- rocksalt MgO with 2 Mg replaced by Ba in a supercell of 16 formula units, one quasi-random cell, stress-free, space group Fmm2, pseudocubic axes a ≤ b ≤ c, single domain at 0 K and fixed strain: r²SCAN+rVV10 with PBEsol's Born charges and ε∞ (remark: this method missed its lab check; the rock-salt cell is partly reconstructed; r2SCAN+rVV10 misses the rise in permittivity seen in real (Be,Mg)O films) mean zero-frequency dielectric permittivity ε(0) 11.6, static dielectric tensor component ε_aa 9.94, zero-frequency dielectric constant for E ∥ b 12.4, static permittivity ε_c 12.4
- monoclinic (P21/c) ZrO2 with Ge on 6.25% of the cation sites, clamped to the polar phase's (001) plane at -2% biaxial strain, in its own lowest orientation, one quasi-random Zr30Ge2O64 cell: DFT (PBEsol) (remark: not checked against measurements) average low-frequency dielectric constant at constant strain 19.9, out-of-plane static dielectric constant (constant strain, long axis parallel to the film normal, twofold axis perpendicular to it) 16.8, mean electronic dielectric constant 5.31, smallest principal static relative permittivity, strain-clamped 16.6, intermediate principal static dielectric constant (strain-clamped) 21.1, largest principal low-frequency dielectric constant, clamped (fixed strain) 22.0
- Y-doped, O-deficient tetragonal Hf0.5Zr0.5O2 (P42/nmc) with Y on 6.25% of cation sites and compensating vacancies on 1.56% of O sites, clamped to the polar phase's (001) plane at -1% biaxial strain, in its own lowest orientation, one quasi-random Hf15Zr15Y2O63 cell: r²SCAN+rVV10 (remark: this method missed its lab check) average low-frequency dielectric constant at constant strain 43.2, strain-clamped static relative permittivity normal to the film, fourfold axis perpendicular to the film normal 56.3, smallest principal static relative permittivity, strain-clamped 20.0, intermediate principal static dielectric constant (strain-clamped) 51.0, largest principal low-frequency dielectric constant, clamped (fixed strain) 58.7
- Mg-doped monoclinic Hf0.5Zr0.5O2 (P21/c) with Mg on 3.12% of cation sites and charge-compensating vacancies on 1.56% of O sites, clamped to the polar phase's (001) plane at 0% biaxial strain, in its own lowest orientation, one quasi-random Zr16Hf15MgO63 cell: DFT (PBEsol) (remark: not checked against measurements) average low-frequency dielectric constant at constant strain 19.1, out-of-plane static dielectric constant (constant strain, long axis parallel to the film normal, twofold axis perpendicular to it) 16.1, mean electronic dielectric constant 5.08, smallest principal static relative permittivity, strain-clamped 15.8, intermediate principal static dielectric constant (strain-clamped) 20.5, largest principal low-frequency dielectric constant, clamped (fixed strain) 21.1